LAK on r²SCAN geometries run on amorphous InGaZnO4, In atom (neighbours O at 2.01, 2.07, 2.12, 2.18 and 2.44 Å; nearest metal Zn at 3.00 Å; 4.78 Å from the defect) at an O vacancy (charge +1; the missing O was bonded to 2 In and 1 Zn; nearest metals In at 1.9 Å, In at 2.2 Å, Zn at 2.5 Å, Ga at 3.4 Å and Ga at 3.6 Å) (remark: a learned potential made the glass; this form is never the stable one in HSE06) finished: net s spin on the atom (in its PAW sphere) = 0.001 electrons, net p spin on the atom (in its PAW sphere) = 0.000 electrons, net d spin on the atom (in its PAW sphere) = 0.000 electrons